First-principles data

HfZr4N5 (space group R-3m) was studied in PBE, where its density of states within about 0.2 eV of the Fermi level equals 0.347 states/eV per atom.
Within PET-MAD-S 1.6+D3(BJ) (machine-learned potential), trigonal ordered GaTe0.5Se0.25S0.25 (space group P3m1) (ordered P3m1 structure with 0% unlike-atom pairs) is found to have an energy relative to the P3m1 order with 25% unlike pairs of 2.015 meV/atom.
A freestanding sheet of NbWS4 (+2% in-plane uniaxial strain perpendicular to the shortest lattice vector) was studied in LDA, where its density of states within about 0.2 eV of the Fermi level equals 0.453 states/eV per atom.
Within PBEsol, Na6S5O (space group P31m) (-0.5% biaxial strain in the (0001) plane) is found to have a volume of 20.6 Å³/atom.
Within r2SCAN+D4, monoclinic HgSCl (space group P21/m) is found to have a volume of 25.0 Å³/atom.
Within HSE06, a freestanding sheet of ordered GeS0.5Se0.5 (isotropic in-plane strain of +2%) is found to have a computed smallest direct gap of 1.694 eV.
tetragonal Fe9CoPd2 (space group P4/mmm) ((001) plane strained biaxially by +1.5%) was studied in LDA, where its net magnetic moment equals 2.14 μB/atom.
rhombohedral ScBi2SbS6 (space group R3m) was studied in PBE+D3(BJ), where its mean electron effective mass equals 0.26 m_e.
Within rev-vdW-DF2, cubic WRu2 (space group Fd-3m) (with the lattice vectors of NbRu2) is found to have a computed band gap of 0.00 eV.
orthorhombic HfGe3O8 (space group Cmmm) ((001) plane strained biaxially by -3.6%) was studied in HSE06@PBE, where its computed smallest direct gap equals 4.166 eV.
rhombohedral Ti4VC2N3 (space group R3m) was studied in PET-MAD-S 1.6 (machine-learned potential), where its bulk modulus equals 255 GPa.
Within r2SCAN, ThPd2Si2 (space group I4/mmm) (+1.6% biaxial strain in the (001) plane) is found to have a lowest optical phonon at the zone centre (negative if imaginary) of 91.23 cm⁻¹.
When Zr0.5Ti0.5O2 (orthorhombic, Pbcn) is measured, the density is 5.15 g/cm³ (theoretical density from unit cell). monoclinic ordered Zr0.5Ti0.5O2 (space group P21) was studied in LDA, where its lattice constant a equals 4.907 Å, its lattice constant b equals 5.030 Å, its lattice constant c equals 5.064 Å, its density equals 5.465 g/cm³, its mean distance to the nearest neighbour equals 1.977 Å and its β of the conventional cell equals 99.12 °.
MgZnO2 (space group P3m1) was studied in LDA (remark: doubtful: it includes the strain energy of another functional's geometry), where its formation energy equals -2.18 eV/atom.
Within PBEsol, YNbPtZn (space group Pm) is found to have a density of states within about 0.2 eV of the Fermi level of 0.898 states/eV per atom and a mean Fermi velocity of 2.484 10⁵ m/s.
Within PBEsol+D3(BJ), LiC (space group Fm-3m) (remark: doubtful: it includes the strain energy of another functional's geometry) is found to have an energy relative to the Immm structure of 1880 meV/atom.
Within r2SCAN, tetragonal SrInVO4 (space group I4mm) (pressurized to 7.5 GPa) (remark: doubtful: the cells may be in different spin or electronic states, so their differences needn't come from the stated change) is found to have a lattice constant a of 3.715 Å, a lattice constant c of 12.35 Å, a density of 6.183 g/cm³, a mean distance to the nearest neighbour of 2.029 Å, a shortest distance from In to its first shell of neighbours of 2.173 Å and a longest distance from In to its first shell of neighbours of 2.656 Å.
Within HSE06@PBE, rhombohedral K3SbTe4 (space group R3c) is found to have a computed band gap of 1.05 eV.
Within rev-vdW-DF2, rhombohedral BePbSTe (space group R3m) (remark: doubtful) is found to have a density of states within about 0.2 eV of the Fermi level of 0.260 states/eV per atom.
Within PET-OMat-S (machine-learned potential), monoclinic CuFeS2O8 (space group C2/m) is found to have a lowest optical phonon at the zone centre (negative if imaginary) of 71.47 cm⁻¹.
Within PET-MAD-S 1.6 (machine-learned potential), trigonal BaAlSiH (space group P3m1) ((0001) plane strained biaxially by -1%) is found to have an energy relative to the unstrained cell of 1.698 meV/atom and a mean in-plane stress, positive in tension of -1.300 GPa.
Within PBEsol, monoclinic ordered MgSn0.5Ge0.5O3 (space group Cm) ((100) plane strained biaxially by +0.8%) is found to have a lattice constant a of 12.71 Å, a lattice constant b of 3.174 Å, a lattice constant c of 6.042 Å, a density of 4.681 g/cm³, a mean distance to the nearest neighbour of 1.875 Å and a shortest distance from Ge to its first shell of neighbours of 1.718 Å.
trigonal GaAlNAs (space group P3m1) was studied in PBE, where its lattice constant a equals 3.620 Å, its lattice constant c equals 6.033 Å, its density equals 4.503 g/cm³, its mean distance to the nearest neighbour equals 2.078 Å, its shortest distance from As to its first shell of neighbours equals 2.373 Å and its longest distance from As to its first shell of neighbours equals 2.474 Å.
Within Stillinger-Weber (force field), monoclinic Cd6ZnS7 (space group Cm) is found to have a shear modulus (Hill average) of 38.69 GPa, a Young's modulus (Hill average) of 96.19 GPa, a Poisson's ratio (Hill average) of 0.243, a longitudinal speed of sound in a polycrystal of 4.897 km/s, a transverse speed of sound in a polycrystal of 2.853 km/s and an elastic Debye temperature of 326.4 K.